Relaxed structures from a DFT study of these cases:
- trichloro(cyclopentadienyl)hafnium adsorbed on a full inhibitor layer of butanethiol (bound by BuSH → C4H9S* + ½ H2; 6.1 per nm²) on bare W(110)
- the reaction [C4H9S]* + HfCpCl3 → Cl* + [C4H9S]Hf(C5H5)Cl2 (HfCpCl3 = trichloro(cyclopentadienyl)hafnium) at a full inhibitor layer of butanethiol (bound by BuSH → C4H9S* + ½ H2; 6.1 per nm²) on bare W(110)
- the reaction HfCpCl3 → C5H4Cl3Hf* + H* (by C-H scission; HfCpCl3 = trichloro(cyclopentadienyl)hafnium) at a full inhibitor layer of butanethiol (bound by BuSH → C4H9S* + ½ H2; 6.1 per nm²) on bare W(110)
- the reaction HfCpCl3 → Hf(C5H5)Cl2* + Cl* (HfCpCl3 = trichloro(cyclopentadienyl)hafnium) at a full inhibitor layer of butanethiol (bound by BuSH → C4H9S* + ½ H2; 6.1 per nm²) on bare W(110)
- trichloro(cyclopentadienyl)hafnium adsorbed on a full inhibitor layer of butanethiol (bound by BuSH → C4H9S* + ½ H2; 6.1 per nm²), less one molecule per cell, on bare W(110)
- the reaction HfCpCl3 → C5H4Cl3Hf* + H* (by C-H scission; HfCpCl3 = trichloro(cyclopentadienyl)hafnium) at a full inhibitor layer of butanethiol (bound by BuSH → C4H9S* + ½ H2; 6.1 per nm²), less one molecule per cell, on bare W(110)
- the reaction [C4H9S]* + HfCpCl3 → Cl* + [C4H9S]Hf(C5H5)Cl2 (HfCpCl3 = trichloro(cyclopentadienyl)hafnium) at a full inhibitor layer of butanethiol (bound by BuSH → C4H9S* + ½ H2; 6.1 per nm²), less one molecule per cell, on bare W(110)
- the reaction HfCpCl3 → Hf(C5H5)Cl2* + Cl* (HfCpCl3 = trichloro(cyclopentadienyl)hafnium) at a full inhibitor layer of butanethiol (bound by BuSH → C4H9S* + ½ H2; 6.1 per nm²), less one molecule per cell, on bare W(110)

They can include metastable forms and reference structures, such as a clean host or a free molecule. Learned potentials proposed many of the starting structures, and made any amorphous part.

A slab (C37Cl3H77HfS8W84), relaxed in r2SCAN+rVV10 with the first 42 atoms held:
210
Lattice="12.9382 0 0 -5.9863 11.47 0 0 0 32.5" pbc="T T F"
W 3.862 0.273 6
W 11.586 0.819 6
W 6.373 1.365 6
W 1.159 1.912 6
W 8.883 2.458 6
W 3.669 3.004 6
W -1.545 3.55 6
W 6.179 4.096 6
W 0.965 4.643 6
W 8.69 5.189 6
W 3.476 5.735 6
W -1.738 6.281 6
W 5.986 6.827 6
W 0.772 7.374 6
W 8.497 7.92 6
W 3.283 8.466 6
W -1.931 9.012 6
W 5.793 9.558 6
W 0.579 10.104 6
W -4.635 10.651 6
W 3.09 11.197 6
W 0 0 8.235
W 7.724 0.546 8.235
W 2.51 1.092 8.235
W 10.235 1.639 8.235
W 5.021 2.185 8.235
W -0.193 2.731 8.235
W 7.531 3.277 8.235
W 2.317 3.823 8.235
W 10.042 4.37 8.235
W 4.828 4.916 8.235
W -0.386 5.462 8.235
W 7.338 6.008 8.235
W 2.124 6.554 8.235
W -3.09 7.101 8.235
W 4.635 7.647 8.235
W -0.579 8.193 8.235
W 7.145 8.739 8.235
W 1.931 9.285 8.235
W -3.283 9.832 8.235
W 4.441 10.378 8.235
W -0.772 10.924 8.235
W 3.117 11.189 10.439
W 3.874 0.28 10.49
W 11.575 0.812 10.462
W 6.376 1.37 10.455
W 1.161 1.899 10.461
W 8.876 2.469 10.455
W 3.651 3.013 10.458
W -1.541 3.547 10.462
W 6.156 4.081 10.478
W 0.955 4.653 10.49
W 8.683 5.173 10.464
W 3.491 5.751 10.474
W -1.74 6.298 10.494
W 5.991 6.825 10.474
W 0.754 7.379 10.488
W 8.49 7.915 10.463
W 3.291 8.454 10.462
W -1.939 9 10.462
W 5.782 9.539 10.498
W 0.553 10.096 10.46
W -4.641 10.644 10.465
W 7.73 0.563 12.563
W 2.514 1.084 12.612
W 10.268 1.608 12.65
W -0.185 2.69 12.637
W 2.329 3.795 12.647
W 4.845 4.897 12.62
W 7.308 5.984 12.64
W 7.161 8.732 12.622
W 1.932 9.331 12.555
W 7.568 3.302 12.704
W 10.035 4.338 12.663
W -0.411 5.378 12.708
W 2.093 6.543 12.657
W -3.101 7.067 12.652
W -3.3 9.795 12.671
W 4.453 10.354 12.735
W -0.785 10.869 12.657
W 6.959 11.432 12.656
W 5.013 2.18 12.772
W 4.584 7.66 12.865
W -0.525 8.134 12.884
H -1.556 9.61 13.789
C 1.167 8.094 14.31
S 6.209 0.853 14.405
S 3.987 3.586 14.524
S 6.48 7.326 14.517
S -4.33 11.132 14.454
S 0.252 3.969 14.648
S 10.971 0.416 14.657
S 8.928 3.494 14.703
S -1.816 6.99 14.714
C 2.07 9.238 14.737
C 1.934 6.862 14.774
C 3.392 7.238 14.826
C 3.499 8.754 14.777
H 1.733 10.227 15.003
H 1.509 5.95 15.186
H 4.208 9.235 15.448
H 4.055 6.683 15.479
H 11.338 2.93 15.819
H 5.192 5.271 15.82
H 8.148 8.523 15.779
H -2.621 9.047 15.753
H 3.352 0.463 15.918
H 1.977 1.593 15.865
H 9.043 5.594 15.924
H 6.563 9.311 15.89
C 2.266 0.544 15.975
H 7.424 4.877 15.98
C 7.086 8.353 15.964
H 6.998 2.293 16.061
C -0.855 3.669 16.11
C 4.753 4.306 16.08
C 8.488 4.666 16.08
C -1.976 8.235 16.102
H 3.15 11.048 16.073
C 9.897 0.348 16.185
C 6.572 1.294 16.165
H 9.409 1.326 16.183
H -0.977 8.647 16.243
H 5.575 3.63 16.312
H -1.343 4.635 16.265
H 7.381 0.616 16.426
Hf 1.959 8.068 16.684
H 4.674 1.897 17.028
H 2.969 5.115 16.976
C 5.503 1.218 17.23
H 0.264 2.21 17.226
C 3.754 4.39 17.214
H -4.06 10.294 17.2
H -5.383 11.44 17.207
C -4.291 11.363 17.219
H 5.093 0.208 17.268
C -0.047 3.254 17.329
H 3.238 3.429 17.328
H 7.39 6.701 17.285
H 5.754 7.312 17.263
H -3.562 7.413 17.299
C 6.801 7.617 17.258
C 10.717 0.136 17.44
H 8.408 2.977 17.409
H 0.866 3.852 17.383
C 8.832 3.986 17.398
H -2.04 6.564 17.445
C -2.483 7.563 17.367
H 5.177 10.607 17.427
H 11.545 0.852 17.458
H 9.91 3.85 17.451
Cl 0.834 9.89 17.698
Cl 0.625 6.454 17.799
Cl 3.713 8.224 18.252
H 4.95 5.724 18.404
H 6.541 9.404 18.424
H 3.344 0.367 18.488
C 2.264 0.511 18.49
H 2.103 1.595 18.468
H 6.542 2.594 18.506
C 4.439 4.767 18.526
C 7.087 8.458 18.499
H 8.145 8.726 18.512
C 6.179 1.564 18.563
C -0.837 3.44 18.624
H -1.288 4.439 18.613
C 8.353 4.731 18.638
H 7.27 4.874 18.576
H 8.793 5.731 18.65
C -2.128 8.342 18.632
H -1.054 8.52 18.635
H -2.594 9.334 18.601
C 9.871 0.297 18.701
H 7.07 0.94 18.667
H 9.432 1.301 18.704
H 11.271 2.729 18.652
H 5.215 4.028 18.739
H 3.051 11.061 18.663
H 2.712 5.599 19.54
H 4.402 1.992 19.749
C 3.485 4.847 19.707
C 5.314 1.395 19.802
C 6.725 7.774 19.813
C -4.302 11.4 19.773
H -5.392 11.462 19.781
H 5.026 0.35 19.94
H 0.51 2.337 19.929
C 0.002 3.303 19.885
H 2.99 3.886 19.873
C 8.7 4.021 19.941
H 0.76 4.086 19.925
H 7.237 6.817 19.923
C -2.502 7.617 19.917
H 5.653 7.584 19.882
H -4.035 10.348 19.891
C 10.66 0.08 19.983
H 8.28 3.012 19.971
H -2.015 6.638 19.956
H -3.577 7.458 20.008
H 5.108 10.547 20.008
H 11.471 0.805 20.078
H 9.78 3.932 20.068
H 2.059 0.465 20.648
H 4.02 5.108 20.622
H 5.864 1.707 20.693
H 7.008 8.401 20.662
H -0.617 3.39 20.781
H 8.31 4.568 20.802
H -2.177 8.182 20.793
H 10.019 0.183 20.862

A slab (C32H72S8W84), relaxed in r2SCAN+rVV10 with the first 42 atoms held:
196
Lattice="12.9382 0 0 -5.9863 11.47 0 0 0 27.5" pbc="T T F"
W 3.862 0.273 6
W 11.586 0.819 6
W 6.373 1.365 6
W 1.159 1.912 6
W 8.883 2.458 6
W 3.669 3.004 6
W -1.545 3.55 6
W 6.179 4.096 6
W 0.965 4.643 6
W 8.69 5.189 6
W 3.476 5.735 6
W -1.738 6.281 6
W 5.986 6.827 6
W 0.772 7.374 6
W 8.497 7.92 6
W 3.283 8.466 6
W -1.931 9.012 6
W 5.793 9.558 6
W 0.579 10.104 6
W -4.635 10.651 6
W 3.09 11.197 6
W 0 0 8.235
W 7.724 0.546 8.235
W 2.51 1.092 8.235
W 10.235 1.639 8.235
W 5.021 2.185 8.235
W -0.193 2.731 8.235
W 7.531 3.277 8.235
W 2.317 3.823 8.235
W 10.042 4.37 8.235
W 4.828 4.916 8.235
W -0.386 5.462 8.235
W 7.338 6.008 8.235
W 2.124 6.554 8.235
W -3.09 7.101 8.235
W 4.635 7.647 8.235
W -0.579 8.193 8.235
W 7.145 8.739 8.235
W 1.931 9.285 8.235
W -3.283 9.832 8.235
W 4.441 10.378 8.235
W -0.772 10.924 8.235
W 8.862 2.469 10.446
W 3.857 0.271 10.456
W 11.585 0.827 10.472
W 6.373 1.356 10.459
W 1.161 1.904 10.516
W 3.669 2.992 10.464
W -1.544 3.549 10.476
W 6.172 4.097 10.465
W 0.952 4.639 10.495
W 8.691 5.181 10.463
W 3.47 5.722 10.504
W -1.757 6.279 10.456
W 5.981 6.821 10.471
W 0.778 7.376 10.484
W 8.483 7.914 10.456
W 3.275 8.463 10.462
W -1.922 9.002 10.457
W 5.791 9.565 10.494
W 0.579 10.096 10.475
W -4.63 10.635 10.451
W 3.091 11.193 10.47
W 7.748 0.548 12.633
W 2.518 1.06 12.646
W 10.2 1.587 12.594
W 5.034 2.161 12.629
W 4.849 4.906 12.631
W 7.336 6.005 12.646
W -0.586 8.205 12.644
W 7.139 8.711 12.646
W -3.286 9.807 12.607
W 4.428 10.331 12.619
W -0.183 2.747 12.696
W 7.558 3.26 12.668
W 10.048 4.38 12.676
W -0.432 5.408 12.651
W 2.17 6.657 12.666
W -3.087 7.091 12.661
W 4.625 7.628 12.707
W 1.904 9.282 12.709
W -0.774 10.921 12.664
W 2.328 3.748 12.792
W 6.965 11.401 12.754
S 11.777 1.322 14.363
S 1.256 5.301 14.369
S 4.077 3.42 14.502
S 6.305 7.255 14.494
S 0.788 10.737 14.529
S -4.252 10.974 14.515
S 8.936 3.482 14.707
S -1.64 7.201 14.656
H 6.593 1.42 15.586
H 8.928 5.727 15.671
H -2.224 9.333 15.697
H 3.444 0.639 15.789
H 1.934 1.571 15.79
H 4.073 5.454 15.818
H 6.816 9.239 15.789
C 7.036 0.484 15.94
C 2.361 0.573 15.925
H 5.608 4.583 15.94
H 8.068 7.994 15.943
H 8.114 0.633 16.033
C 4.524 4.472 15.983
C 8.564 4.756 16.014
C 6.99 8.177 15.975
C -1.622 8.479 16.017
H 7.477 4.802 16.099
H -0.58 8.803 16.08
H 4.006 11.334 16.06
C 11.581 1.289 16.188
C 1.081 5.494 16.189
H 0.539 6.439 16.291
H 10.975 2.175 16.395
H -0.648 4.252 16.355
H 5.553 10.628 16.453
H -0.364 1.422 16.618
H 0.869 3.403 16.584
H 2.089 5.617 16.589
C 10.9 0.022 16.654
C 0.342 4.336 16.818
H -0.66 11.371 17.103
H 2.988 3.592 17.199
H 5.256 7.812 17.184
C -4.019 11.402 17.242
C 0.426 11.459 17.228
H 4.542 2.803 17.32
C 4.064 3.788 17.254
C 9.196 4.322 17.326
H 10.277 4.498 17.283
C 6.345 7.691 17.255
H -3.178 7.808 17.344
C -2.084 7.868 17.329
H -3.646 10.371 17.272
H -5.11 11.322 17.305
H 6.527 6.617 17.364
H -1.73 6.831 17.394
H 0.784 10.447 17.448
H 9.061 3.239 17.45
H 2.826 10.284 18.022
C 10.555 0.089 18.139
H 6.297 1.894 18.236
H 10 1.014 18.334
C 0.231 4.505 18.332
C 2.493 0.707 18.444
H 3.587 0.736 18.402
C 6.736 0.904 18.408
H 7.819 1.062 18.444
H 2.172 1.75 18.369
H 8.703 6.11 18.427
H 4.302 9.43 18.442
H 6.602 9.483 18.424
C 4.374 4.597 18.51
H 5.439 4.85 18.519
C 8.603 5.026 18.541
H 3.84 5.554 18.468
C 6.871 8.424 18.487
H 7.966 8.399 18.48
C -1.586 8.638 18.549
H -0.49 8.644 18.536
H -1.888 9.688 18.471
H 7.527 4.819 18.569
H -0.37 5.396 18.551
C 3.751 10.359 18.596
H 11.477 0.165 18.728
H -1.377 3.082 18.665
H 1.227 4.708 18.742
H 0.234 2.399 18.853
C -0.37 3.292 19.03
C 6.266 0.342 19.745
H 3.492 10.427 19.654
H 0.942 0.121 19.841
C 2.033 0.118 19.77
H 5.183 0.193 19.761
H 2.952 3.609 19.826
C 4.018 3.851 19.79
H 5.265 7.833 19.825
C 6.357 7.829 19.792
H 4.568 2.909 19.857
C 9.234 4.585 19.854
H 10.298 4.828 19.877
H 6.685 6.793 19.902
H -3.171 8.039 19.912
C -2.078 8.053 19.865
H -3.622 10.552 19.877
H 0.744 10.842 19.939
H 9.142 3.503 19.988
H -1.736 7.022 19.987
H -0.432 3.441 20.11
H 2.425 0.685 20.618
H 6.523 1.009 20.571
H 4.256 4.443 20.675
H 8.763 5.072 20.711
H 6.719 8.39 20.657
H -1.715 8.628 20.72

A slab (C28ClH63S7W84), relaxed in r2SCAN+rVV10 with the first 42 atoms held:
183
Lattice="12.9382 0 0 -5.9863 11.47 0 0 0 32.5" pbc="T T F"
W 3.862 0.273 6
W 11.586 0.819 6
W 6.373 1.365 6
W 1.159 1.912 6
W 8.883 2.458 6
W 3.669 3.004 6
W -1.545 3.55 6
W 6.179 4.096 6
W 0.965 4.643 6
W 8.69 5.189 6
W 3.476 5.735 6
W -1.738 6.281 6
W 5.986 6.827 6
W 0.772 7.374 6
W 8.497 7.92 6
W 3.283 8.466 6
W -1.931 9.012 6
W 5.793 9.558 6
W 0.579 10.104 6
W -4.635 10.651 6
W 3.09 11.197 6
W 0 0 8.235
W 7.724 0.546 8.235
W 2.51 1.092 8.235
W 10.235 1.639 8.235
W 5.021 2.185 8.235
W -0.193 2.731 8.235
W 7.531 3.277 8.235
W 2.317 3.823 8.235
W 10.042 4.37 8.235
W 4.828 4.916 8.235
W -0.386 5.462 8.235
W 7.338 6.008 8.235
W 2.124 6.554 8.235
W -3.09 7.101 8.235
W 4.635 7.647 8.235
W -0.579 8.193 8.235
W 7.145 8.739 8.235
W 1.931 9.285 8.235
W -3.283 9.832 8.235
W 4.441 10.378 8.235
W -0.772 10.924 8.235
W 3.876 0.272 10.469
W 11.572 0.819 10.469
W 6.389 1.371 10.47
W 1.173 1.922 10.486
W 8.884 2.467 10.481
W 3.688 3.003 10.462
W -1.54 3.554 10.472
W 6.177 4.096 10.474
W 0.956 4.65 10.479
W 8.689 5.182 10.463
W 3.47 5.715 10.49
W -1.754 6.291 10.45
W 5.981 6.821 10.469
W 0.771 7.37 10.482
W 8.486 7.922 10.46
W 3.263 8.464 10.461
W -1.933 8.999 10.461
W 5.786 9.554 10.464
W 0.577 10.104 10.468
W -4.638 10.654 10.47
W 3.084 11.198 10.482
W 7.721 0.517 12.631
W 2.536 1.074 12.632
W -0.223 2.67 12.627
W 7.339 6.007 12.637
W 4.636 7.641 12.637
W 7.162 8.736 12.617
W -0.772 10.917 12.6
W 10.259 1.605 12.703
W 5.033 2.158 12.656
W 7.555 3.279 12.69
W 10.044 4.363 12.657
W 4.84 4.909 12.655
W -0.411 5.467 12.651
W 2.137 6.579 12.662
W -3.091 7.093 12.665
W -0.585 8.218 12.653
W 1.947 9.276 12.681
W -3.286 9.812 12.652
W 4.436 10.354 12.674
W -5.971 11.441 12.659
W 2.349 3.809 12.766
S 0.549 4.123 14.382
S 4.039 3.481 14.52
S 6.227 7.318 14.46
S -4.348 11.133 14.477
S -1.626 7.126 14.627
S 10.729 0.225 14.711
S 8.965 3.526 14.7
H 1.732 11.184 14.764
Cl 1.952 7.892 14.852
H 7.981 1.292 15.587
H 8.218 5.684 15.571
H -2.241 9.239 15.648
H -0.704 11.167 15.564
C 8.043 0.209 15.718
H 6.383 9.396 15.682
H 1.672 1.669 15.798
H 5.337 4.963 15.931
H 3.618 5.393 15.885
C 6.659 8.371 15.946
C 2.073 0.67 15.989
H 3.162 0.725 16.021
C 4.323 4.567 16.018
C 8.765 4.84 15.999
C -1.642 8.394 16
C 3.473 11.263 16.01
H 7.746 8.307 16.055
H -0.603 8.714 16.103
C 0.446 4.311 16.218
H 9.78 5.176 16.223
H 3.551 10.181 16.151
H 5.585 1.257 16.309
H -1.56 3.542 16.274
H 0.215 5.369 16.369
C 5.641 0.179 16.481
H -0.334 2.348 16.608
H 1.444 4.099 16.607
C -0.609 3.392 16.797
C 1.078 11.22 16.792
H 9.827 0.294 16.912
H 1.136 10.13 16.891
H 4.835 7.879 16.962
H 7.019 4.152 17.058
H -5.598 11.46 17.129
C 1.48 0.025 17.225
H 3.199 3.183 17.227
C 8.097 4.253 17.231
H -3.236 7.562 17.181
C 5.913 7.869 17.165
C 4.096 3.807 17.312
H 6.182 6.822 17.349
C -2.169 7.789 17.287
H -4.172 10.452 17.284
H -1.031 11.385 17.29
H 8.467 3.232 17.392
H 4.925 3.112 17.489
H -1.671 6.828 17.468
H 7.38 0.168 17.757
H 5.888 9.733 18.23
C -0.787 3.623 18.296
H 3.127 5.449 18.306
H 7.981 6.096 18.349
H -2.428 9.662 18.325
C 6.215 8.702 18.405
C 1.868 0.763 18.503
H 1.483 1.788 18.451
H 10.245 2.607 18.451
H -1.183 4.632 18.462
C 3.948 4.749 18.503
C 8.352 5.075 18.491
C -1.947 8.693 18.498
H 2.959 0.853 18.551
H 9.434 5.17 18.635
H 4.849 5.364 18.591
H 7.3 8.75 18.553
H -0.876 8.901 18.597
H 11.636 1.581 18.79
H 0.191 3.598 18.791
C 11.23 2.587 18.924
H 4.466 8.085 19.53
H 6.638 4.369 19.619
C 7.721 4.46 19.732
H -3.556 7.891 19.716
C 5.549 8.149 19.658
H -5.725 11.458 19.743
C 1.35 0.079 19.762
H 2.755 3.448 19.762
C 3.694 4.004 19.807
C -2.48 8.074 19.784
H 8.117 3.457 19.912
H 5.916 7.144 19.883
H -4.225 10.541 19.855
H 11.095 2.758 19.993
H 4.49 3.283 20.009
H -1.998 7.113 19.983
H 5.749 8.778 20.529
H 7.915 5.062 20.623
H -2.305 8.721 20.646
H 1.624 0.636 20.66
H 3.639 4.689 20.655

A molecule (C9Cl2H14HfS), relaxed in r2SCAN+rVV10:
27
C9Cl2H14HfS
C 0.751 3.371 -1.59
C 0.157 2.529 -2.714
C 0.054 1.041 -2.378
C -0.929 0.761 -1.253
S -1.062 -1.04 -0.891
H 0.885 4.406 -1.906
H 0.113 3.383 -0.705
H 1.725 2.982 -1.286
H 0.776 2.634 -3.609
H -0.834 2.911 -2.983
H -0.259 0.479 -3.262
H 1.038 0.658 -2.091
H -1.936 1.105 -1.499
H -0.636 1.306 -0.348
Hf -0.141 -0.746 1.291
C -1.042 -3.042 1.675
C 0.257 -3.204 1.126
C 1.19 -2.684 2.049
C 0.47 -2.186 3.164
C -0.909 -2.422 2.937
H -1.967 -3.323 1.198
H 0.485 -3.629 0.161
H 2.259 -2.632 1.913
H 0.896 -1.701 4.03
H -1.715 -2.135 3.593
Cl -1.528 0.794 2.406
Cl 1.901 0.382 0.973
